Relaxed structures from a DFT study of C on N's site beside a vacancy of N in free-standing monolayer h-BN

They can include metastable forms and reference structures, such as a clean host or a free molecule. Learned potentials proposed many of the starting structures, and made any amorphous part.

A slab (B81CN79, charge +1, net moment 1 μB), relaxed in rev-vdW-DF2:
161
Lattice="22.5838 0 0 -11.2919 19.5581 0 0 0 16" pbc="T T F"
B 2.505 0.005 8.012
B 5.02 0.005 8.003
B 7.528 0.003 7.997
B 10.035 0.002 7.996
B 12.543 0.001 8
B 15.049 0.001 8.009
B 17.555 -0.002 8.017
B 20.072 0.001 8.021
C -0.032 1.514 8.025
N 2.528 1.467 8.016
N 5.026 1.456 8.008
N 7.53 1.453 8.003
N 10.037 1.451 8.003
N 12.545 1.451 8.007
N 15.05 1.452 8.013
N 17.549 1.453 8.02
N 20.049 1.492 8.022
B 1.301 2.2 8.02
B 3.785 2.183 8.013
B 6.282 2.179 8.008
B 8.786 2.177 8.005
B 11.29 2.176 8.007
B 13.794 2.176 8.012
B 16.293 2.177 8.017
B 18.777 2.175 8.02
B 21.249 2.239 8.023
N 3.762 3.634 8.014
N 6.275 3.629 8.011
N 8.784 3.626 8.01
N 11.294 3.625 8.011
N 13.805 3.625 8.014
N 16.32 3.625 8.017
N 18.848 3.62 8.018
N 1.242 3.651 8.017
B -2.484 4.316 8.016
B 12.547 4.35 8.013
B 15.056 4.35 8.015
B 0.017 4.366 8.015
B 2.523 4.374 8.014
B 5.027 4.357 8.012
B 7.533 4.352 8.011
B 10.04 4.35 8.012
B 17.568 4.352 8.016
N -2.483 5.747 8.01
N -0.015 5.774 8.01
N 2.511 5.808 8.011
N 5.021 5.803 8.012
N 7.53 5.8 8.012
N 10.04 5.798 8.013
N 12.55 5.797 8.013
N 15.061 5.795 8.012
N 17.575 5.789 8.011
B -1.258 6.524 8.006
B 1.264 6.523 8.007
B 3.776 6.533 8.009
B 6.281 6.527 8.011
B 8.787 6.524 8.012
B 11.294 6.522 8.012
B 13.801 6.521 8.011
B 16.31 6.52 8.008
B 18.825 6.501 8.007
N -3.755 7.946 7.999
N -1.255 7.954 7.998
N 1.251 7.961 8
N 3.766 7.974 8.004
N 6.276 7.973 8.008
N 8.785 7.971 8.011
N 11.295 7.97 8.01
N 13.805 7.968 8.006
N 16.315 7.962 8.002
B -5.015 8.683 7.996
B -2.512 8.688 7.994
B 0.001 8.692 7.994
B 2.513 8.695 7.998
B 5.025 8.699 8.004
B 7.532 8.697 8.008
B 10.04 8.695 8.009
B 12.548 8.693 8.006
B 15.057 8.691 8.001
N -5.015 10.13 7.989
N -2.509 10.131 7.985
N -0.001 10.133 7.986
N 2.508 10.139 7.992
N 5.019 10.144 7.999
N 7.529 10.144 8.006
N 10.039 10.142 8.007
N 12.549 10.141 8.003
N 15.059 10.138 7.995
B -6.272 10.861 7.989
B -3.765 10.861 7.984
B -1.256 10.862 7.982
B 1.255 10.865 7.986
B 3.765 10.867 7.994
B 6.275 10.868 8.002
B 8.784 10.866 8.006
B 11.293 10.865 8.004
B 13.802 10.864 7.997
N -6.272 12.309 7.985
N -3.765 12.308 7.978
N -1.256 12.308 7.977
N 1.253 12.311 7.981
N 3.763 12.314 7.991
N 6.272 12.315 8
N 8.782 12.315 8.005
N 11.292 12.314 8.003
N 13.802 12.313 7.995
B -7.528 13.035 7.99
B -5.02 13.036 7.981
B -2.511 13.036 7.976
B -0.002 13.037 7.978
B 2.508 13.038 7.985
B 5.018 13.039 7.996
B 7.527 13.036 8.004
B 10.037 13.036 8.005
B 12.547 13.036 7.999
N -7.529 14.486 7.99
N -5.021 14.486 7.98
N -2.512 14.485 7.975
N -0.002 14.485 7.977
N 2.507 14.486 7.986
N 5.017 14.488 7.997
N 7.525 14.486 8.006
N 10.035 14.486 8.007
N 12.545 14.487 8.001
B -6.275 15.21 7.987
B -3.767 15.211 7.979
B -1.257 15.211 7.977
B 1.252 15.211 7.983
B 3.762 15.21 7.993
B 6.271 15.211 8.004
B 8.778 15.205 8.009
B 11.29 15.206 8.006
B 13.8 15.209 7.997
N -8.786 16.66 8.002
N -6.278 16.663 7.991
N -3.768 16.661 7.983
N -1.258 16.66 7.981
N 1.253 16.66 7.987
N 3.763 16.661 7.998
N 6.272 16.664 8.009
N 8.774 16.656 8.014
N 11.286 16.66 8.011
B -7.532 17.384 7.999
B -5.021 17.386 7.989
B -2.512 17.385 7.985
B -0.003 17.385 7.987
B 2.506 17.385 7.995
B 5.015 17.383 8.006
B 7.525 17.383 8.014
B 10.026 17.371 8.015
B 12.544 17.379 8.009
N -10.048 18.834 8.014
N -7.537 18.841 8.005
N -5.023 18.837 7.996
N -2.512 18.835 7.991
N -0.002 18.835 7.994
N 2.507 18.835 8.001
N 5.017 18.836 8.011
N 7.529 18.846 8.019
N 10.02 18.823 8.02
B 11.271 19.537 8.02

A slab (B81CN79), relaxed in rev-vdW-DF2:
161
Lattice="22.5838 0 0 -11.2919 19.5581 0 0 0 16" pbc="T T F"
B 2.497 0.009 8.017
B 5.013 0.005 8.009
B 7.524 0.003 8
B 10.034 0.002 7.992
B 12.543 0.001 7.984
B 15.051 -0.001 7.98
B 22.563 0 8.019
N 17.551 1.448 7.996
C -0.022 1.503 8.043
N 2.525 1.466 8.03
N 5.023 1.456 8.02
N 7.529 1.453 8.013
N 10.037 1.451 8.006
N 12.546 1.451 8
N 15.053 1.45 7.996
N 20.028 1.456 8.006
B 21.279 2.128 8.028
B 1.273 2.195 8.04
B 3.769 2.181 8.029
B 6.274 2.178 8.022
B 8.782 2.176 8.016
B 11.292 2.175 8.011
B 13.8 2.174 8.007
B 16.305 2.173 8.005
B 18.797 2.164 8.008
N 3.753 3.637 8.036
N 6.27 3.629 8.032
N 8.783 3.625 8.028
N 11.297 3.624 8.025
N 13.812 3.623 8.022
N 16.335 3.623 8.022
N 18.88 3.621 8.024
N 1.223 3.664 8.04
B -2.432 4.319 8.032
B 7.526 4.349 8.032
B 10.04 4.348 8.03
B 12.554 4.347 8.028
B 15.071 4.345 8.027
B 17.598 4.344 8.028
B -0.02 4.361 8.036
B 2.497 4.368 8.038
B 5.012 4.353 8.035
N -2.48 5.761 8.036
N -0.015 5.788 8.033
N 2.507 5.812 8.035
N 5.018 5.803 8.036
N 7.529 5.799 8.036
N 10.041 5.797 8.036
N 12.554 5.795 8.036
N 15.068 5.793 8.037
N 17.584 5.787 8.037
B -3.748 6.501 8.035
B -1.253 6.53 8.032
B 1.257 6.523 8.031
B 3.768 6.53 8.032
B 6.275 6.523 8.033
B 8.785 6.521 8.034
B 11.297 6.519 8.036
B 13.809 6.518 8.037
B 16.321 6.514 8.037
N -3.752 7.952 8.032
N -1.253 7.966 8.026
N 1.251 7.968 8.022
N 3.764 7.975 8.023
N 6.274 7.972 8.026
N 8.785 7.969 8.029
N 11.297 7.968 8.033
N 13.808 7.965 8.036
N 16.32 7.961 8.036
B -5.011 8.684 8.029
B -2.509 8.692 8.023
B 0.002 8.696 8.017
B 2.51 8.695 8.015
B 5.021 8.697 8.017
B 7.53 8.694 8.021
B 10.041 8.693 8.026
B 12.551 8.692 8.031
B 15.062 8.689 8.032
N -5.014 10.133 8.019
N -2.509 10.137 8.011
N -0.001 10.141 8.003
N 2.507 10.142 8
N 5.018 10.143 8.001
N 7.529 10.142 8.007
N 10.04 10.141 8.015
N 12.55 10.139 8.022
N 15.061 10.137 8.024
B -6.27 10.862 8.016
B -3.764 10.864 8.009
B -1.256 10.866 7.999
B 1.254 10.867 7.993
B 3.764 10.867 7.991
B 6.274 10.866 7.996
B 8.784 10.866 8.004
B 11.294 10.866 8.013
B 13.804 10.864 8.017
N -6.271 12.31 8.004
N -3.764 12.311 7.995
N -1.257 12.313 7.985
N 1.252 12.314 7.977
N 3.761 12.314 7.974
N 6.271 12.313 7.979
N 8.782 12.313 7.99
N 11.293 12.313 8
N 13.803 12.312 8.006
B -7.527 13.038 8.001
B -5.02 13.039 7.995
B -2.511 13.039 7.985
B -0.002 13.039 7.974
B 2.507 13.039 7.969
B 5.017 13.038 7.97
B 7.526 13.037 7.978
B 10.037 13.038 7.99
B 12.547 13.039 7.999
N -7.528 14.486 7.994
N -5.02 14.487 7.987
N -2.512 14.487 7.976
N -0.003 14.487 7.965
N 2.505 14.486 7.958
N 5.013 14.485 7.959
N 7.522 14.483 7.968
N 10.034 14.484 7.981
N 12.546 14.486 7.992
B -8.784 15.213 7.993
B -6.276 15.214 7.99
B -3.767 15.213 7.981
B -1.258 15.213 7.969
B 1.251 15.212 7.96
B 3.76 15.21 7.957
B 6.269 15.208 7.961
B 8.778 15.207 7.973
B 11.29 15.213 7.987
N -8.784 16.659 7.995
N -6.276 16.662 7.991
N -3.767 16.662 7.981
N -1.258 16.661 7.97
N 1.25 16.66 7.961
N 3.758 16.658 7.957
N 6.265 16.656 7.96
N 8.771 16.652 7.972
N 11.286 16.657 7.988
B -10.041 17.389 7.998
B -7.533 17.39 7.998
B -5.023 17.388 7.99
B -2.513 17.387 7.98
B -0.004 17.386 7.97
B 2.505 17.384 7.962
B 5.012 17.381 7.961
B 7.52 17.379 7.969
B 10.026 17.378 7.985
N -10.042 18.829 8.011
N -7.532 18.839 8.007
N -5.021 18.837 7.999
N -2.512 18.836 7.989
N -0.003 18.835 7.98
N 2.505 18.834 7.973
N 5.01 18.831 7.971
N 7.514 18.829 7.977
N 10.015 18.818 7.997
B 8.774 19.547 7.993
B 6.265 19.552 7.98

A slab (B81CN79, charge -1, net moment 1 μB), relaxed in rev-vdW-DF2:
161
Lattice="22.5838 0 0 -11.2919 19.5581 0 0 0 16" pbc="T T F"
B -0.019 4.349 7.652
N 12.538 1.447 7.828
N 15.042 1.444 7.803
N 17.535 1.438 7.838
B 11.287 2.173 7.844
B 13.796 2.171 7.817
B 16.301 2.168 7.814
N 3.758 3.636 7.846
N 11.294 3.623 7.845
N 13.808 3.621 7.838
N 16.327 3.617 7.841
N 1.239 3.659 7.776
B 7.524 4.35 7.849
B 2.492 4.361 7.793
B 5.008 4.351 7.835
N -0.007 5.786 7.847
N 2.512 5.813 7.782
N 5.021 5.805 7.816
N 7.532 5.801 7.848
B 3.763 6.527 7.818
B 6.274 6.524 7.843
N 2.497 18.829 7.848
B 3.755 19.554 7.831
B 10.028 -0.001 7.899
N 10.032 1.449 7.867
N 5.016 1.458 7.947
N 7.524 1.452 7.905
B 3.75 2.183 7.936
B 6.264 2.178 7.898
B 8.776 2.175 7.873
B 18.787 2.161 7.914
N 6.271 3.629 7.854
N 8.783 3.625 7.853
N 18.858 3.602 7.889
B 10.039 4.348 7.855
B 12.555 4.345 7.859
B 15.076 4.339 7.87
B 17.61 4.326 7.905
N 10.044 5.799 7.873
N 12.557 5.795 7.9
N 15.074 5.788 7.941
B 1.251 6.513 7.86
B 8.787 6.523 7.874
B 11.302 6.521 7.908
N 1.254 7.965 7.947
N 3.767 7.978 7.87
N 6.278 7.976 7.871
N 8.789 7.974 7.905
B 2.507 8.69 7.928
B 5.02 8.698 7.889
B 7.532 8.699 7.906
N 5.021 10.147 7.929
N 7.533 10.148 7.944
B 6.276 10.872 7.948
B 3.757 15.211 7.944
N 1.244 16.656 7.928
N 3.753 16.657 7.909
B -0.01 17.382 7.933
B 2.5 17.382 7.892
B 5.01 17.384 7.909
N -2.517 18.834 7.95
N -0.01 18.831 7.889
N 5.003 18.827 7.863
B 1.246 19.556 7.851
B 6.262 19.555 7.891
B 5.003 0.011 8.028
B 7.517 0.003 7.957
N 2.51 1.479 8.044
N 17.594 5.77 8.028
B 13.819 6.514 7.951
B 16.341 6.499 8.022
N 11.301 7.971 7.954
N 13.815 7.964 8.015
B 0 8.678 8.037
B 10.045 8.698 7.951
B 12.559 8.692 8.01
N 2.509 10.142 7.97
N 10.044 10.147 7.996
B 1.252 10.86 8.019
B 3.762 10.867 7.956
B 8.788 10.874 7.988
N 1.251 12.311 8.021
N 3.762 12.316 7.969
N 6.274 12.32 7.972
N 8.785 12.323 8.024
B -0.005 13.033 8.048
B 2.504 13.036 7.985
B 5.017 13.043 7.967
B 7.529 13.049 8.005
N -0.007 14.483 8.018
N 2.502 14.485 7.965
N 5.014 14.49 7.961
N 7.525 14.495 8.018
B -1.262 15.209 8.033
B 1.247 15.208 7.97
B 6.27 15.22 7.98
N -1.263 16.658 7.988
N 6.265 16.665 7.962
B -2.519 17.385 7.999
B 7.522 17.403 8.013
N -5.026 18.839 8.019
N 7.514 18.847 7.989
B 2.483 0.036 8.144
B 20.067 0.039 8.091
N 20.025 1.488 8.066
B 1.237 2.224 8.073
B -2.373 4.186 8.101
B -3.708 6.445 8.128
B -1.245 6.487 8.05
N -1.247 7.946 8.102
N 16.329 7.95 8.094
B -4.991 8.657 8.146
B 15.074 8.681 8.079
N 0 10.133 8.063
N 12.555 10.143 8.061
N 15.066 10.133 8.124
B -1.254 10.853 8.114
B 11.299 10.873 8.051
B 13.811 10.866 8.112
N -1.257 12.307 8.101
N 11.295 12.322 8.093
N 13.804 12.317 8.146
B -2.511 13.032 8.12
B 10.039 13.053 8.077
B 12.549 13.052 8.138
N -5.022 14.486 8.145
N -2.514 14.483 8.089
N 10.035 14.5 8.111
B -3.77 15.212 8.101
B 8.779 15.229 8.073
N -6.281 16.669 8.132
N -3.771 16.661 8.06
N 8.771 16.672 8.087
B -5.029 17.392 8.073
N -7.54 18.852 8.116
N -2.448 5.695 8.163
N -3.736 7.919 8.162
B -2.496 8.666 8.155
N -5.006 10.118 8.169
N -2.504 10.124 8.161
B -6.26 10.852 8.158
B -3.757 10.85 8.169
N -6.269 12.307 8.171
N -3.763 12.305 8.159
B -7.525 13.043 8.167
B -5.017 13.035 8.162
N -7.531 14.494 8.176
N 12.543 14.5 8.171
B -8.789 15.233 8.183
B -6.278 15.22 8.154
B 11.287 15.239 8.164
N -8.793 16.681 8.192
N 11.28 16.682 8.203
B -10.053 17.432 8.215
B -7.541 17.406 8.152
B 10.022 17.419 8.17
N -10.061 18.872 8.236
N 10.008 18.854 8.212
B -0.046 0.086 8.291
C -0.073 1.595 8.348
B 21.215 2.348 8.26

A slab (B81CN79, charge -2), relaxed in rev-vdW-DF2:
161
Lattice="22.5838 0 0 -11.2919 19.5581 0 0 0 16" pbc="T T F"
B -0.192 4.355 7.522
N 12.545 1.449 7.637
N 15.058 1.444 7.602
B 13.813 2.171 7.614
B 16.333 2.168 7.608
N 3.708 3.634 7.649
N 11.299 3.623 7.65
N 13.829 3.62 7.632
N 16.371 3.615 7.62
N 18.943 3.595 7.636
N 1.141 3.656 7.602
B 2.406 4.347 7.606
B 4.964 4.344 7.635
N 2.478 5.809 7.619
N 4.998 5.8 7.625
B 10.025 0.003 7.742
B 12.542 0.001 7.687
B 15.059 0 7.675
N 17.561 1.436 7.672
N 7.51 1.454 7.729
N 10.028 1.452 7.685
B 6.239 2.177 7.715
B 8.766 2.175 7.686
B 11.291 2.173 7.652
N 6.245 3.627 7.653
N 8.773 3.625 7.658
B 7.504 4.345 7.654
B 10.037 4.344 7.666
B 12.572 4.341 7.666
B 15.117 4.333 7.669
B 17.696 4.311 7.698
N 7.52 5.797 7.665
N 10.043 5.795 7.7
N 12.569 5.791 7.73
B 3.729 6.516 7.656
B 6.253 6.516 7.67
B 8.78 6.516 7.71
N 6.268 7.97 7.729
N -0.01 18.836 7.742
N 2.502 18.832 7.701
B 7.506 0.007 7.81
B 17.569 0.004 7.798
N 4.991 1.46 7.784
B 3.707 2.183 7.776
B 18.825 2.172 7.786
N -0.025 5.801 7.833
N 15.098 5.783 7.777
B 1.22 6.507 7.796
B 11.309 6.513 7.752
B 13.842 6.503 7.805
N 3.752 7.973 7.753
N 8.786 7.968 7.771
N 11.306 7.964 7.832
B 5.005 8.69 7.774
B 7.525 8.691 7.785
B 10.046 8.689 7.841
N 5.015 10.143 7.846
N 1.245 16.663 7.829
N 3.755 16.66 7.825
B -0.01 17.389 7.819
B 2.503 17.387 7.781
B 5.016 17.389 7.833
N -2.523 18.839 7.811
N 5.011 18.829 7.752
B 4.985 0.018 7.91
N 2.472 1.487 7.943
N 17.63 5.759 7.914
B 16.38 6.48 7.911
N 1.247 7.971 7.921
N 13.826 7.956 7.913
B 2.494 8.688 7.865
B 12.569 8.682 7.916
N 2.505 10.145 7.925
N 7.53 10.142 7.858
N 10.044 10.14 7.923
B 3.757 10.865 7.896
B 6.27 10.866 7.875
B 8.786 10.868 7.925
N 3.76 12.317 7.919
N 6.272 12.316 7.922
B 2.504 13.041 7.941
B 5.015 13.042 7.919
N 2.502 14.49 7.906
N 5.013 14.49 7.915
B 1.247 15.215 7.901
B 3.759 15.215 7.881
N -1.266 16.665 7.894
N 6.266 16.665 7.928
B -2.524 17.392 7.894
N -5.037 18.844 7.9
B 1.177 2.246 8.027
B -2.171 4.136 7.967
N 16.344 7.939 8.045
B 15.091 8.667 8.019
N 12.559 10.134 8.003
B 1.25 10.865 8.004
B 11.302 10.866 8.002
N 1.25 12.32 7.995
N 8.784 12.317 7.993
B -0.006 13.041 8.025
B 7.528 13.046 7.975
N -0.008 14.492 7.968
N 7.524 14.492 8.008
B -1.264 15.217 7.973
B 6.271 15.222 7.951
N -3.776 16.668 7.98
B -5.037 17.399 7.989
B 7.523 17.407 8.015
N 7.517 18.845 7.981
N -7.553 18.859 8.048
B 2.462 0.051 8.1
N 20.018 1.485 8.141
B -3.667 6.42 8.135
B -1.244 6.499 8.111
B -4.974 8.645 8.149
B -0.001 8.685 8.065
N 0.002 10.146 8.085
N 15.072 10.125 8.093
B -1.253 10.861 8.143
B 13.817 10.858 8.078
N -1.257 12.319 8.104
N 11.295 12.315 8.077
N 13.806 12.312 8.133
B -2.512 13.04 8.112
B 12.549 13.049 8.135
B 10.039 13.05 8.07
N -5.024 14.493 8.117
N -2.516 14.493 8.051
N 10.033 14.496 8.136
B -6.282 15.227 8.125
B -3.773 15.22 8.052
B 8.778 15.231 8.094
N -6.286 16.675 8.082
N 8.769 16.671 8.131
B -7.55 17.416 8.115
B 20.064 0.049 8.159
N -2.42 5.693 8.226
N -3.724 7.915 8.202
N -1.242 7.967 8.176
B -2.492 8.67 8.216
N -5.001 10.116 8.181
N -2.502 10.136 8.211
B -6.254 10.847 8.15
B -3.754 10.854 8.195
N -6.268 12.307 8.165
N -3.763 12.313 8.165
B -7.524 13.042 8.158
B -5.018 13.039 8.153
N -7.533 14.495 8.167
N 12.542 14.497 8.189
B -8.792 15.238 8.188
B 11.285 15.241 8.202
N -8.797 16.685 8.196
B 10.018 17.429 8.25
N 11.277 16.682 8.268
B -10.059 17.443 8.254
N -10.068 18.879 8.274
N 10.001 18.856 8.328
B -0.053 0.112 8.397
B 21.179 2.393 8.442
C -0.085 1.614 8.478
